Simulation summary

RbTaO3 (rubidium tantalate) (R-3, rhombohedral) by PBEsol (remark: doubtful: two programs disagree under PBEsol) → m_e* 1.47 m_e
GeHfO3 (R3m, rhombohedral) by LAK → m_e* 0.63 m_e
Ba3Sr3S2Se4 (Cm, monoclinic) by r²SCAN (remark: doubtful) → m_e* 0.42 m_e
Ca2V2O7 (C2/m) by PBEsol (remark: doubtful) → m_e* 1.93 m_e
Cd4STe3 (I-42m, tetragonal) by r2SCAN+D4+SOC → m_e* 0.10 m_e
BaCa3SbTe2Cl (Immm) by PBEsol (remark: doubtful) → m_e* 0.33 m_e
RbLiO (F-43m, cubic) by LDA → m_e* 0.41 m_e
AgAlSeTe (I212121, orthorhombic) by PBEsol → m_e* 0.11 m_e